Q: What does r2SCAN+rVV10 give for Ti2MnNiSi2 (Pmn2_1)?
A: The heat of formation is -0.8 eV per atom.